Q: What does rev-vdW-DF2 give for tetragonal La4CuIn (No. 123) (remark: doubtful: it includes the strain energy of another functional's geometry)?
A: The formation energy per atom is -0.2 eV/atom.